Simulation summary

ωB97M-V/SMD//B3LYP-D4 gives the third transition state in the aqueous oxidation of the Ge-Si bond of Ge(OH)2F-SiH3 (a cluster model of SiGe) by H2O2 (3 further explicit waters, etchant at 1 mol/L, multistep oxidation; at this point: H transfer) an IAO net charge q(Ge) of the central atom of 0.92 e and a charge of the departing Si atom in the intrinsic atomic orbital basis of 1.02 e.
ωB97X-D3(BJ) gives gaseous Al(iBu)3⁺ (doublet, cation of: triisobutylaluminium (TIBA)) a ZPE of 9.940 eV.
DFT-HSE06 predicts that tetragonal (P42/nmc) HfO2 with In on 6.25% of the cation sites and compensating vacancies on 1.56% of the O sites (stress-free, one quasi-random Hf30In2O63 cell) (remark: not checked against measurements; the tetragonal cell is distorted, and is tetragonal only on average) has a ⟨ε<sub>∞</sub>⟩ of 4.39.
ωB97M-V/SMD//B3LYP-D4 with 12 explicit outer waters gives [Bi(OH)2(H2O)4]+ (solvent: water) (roughly octahedral, singlet) an average combined charge of the outer solvating waters in the intrinsic atomic orbital scheme of 0.13 e.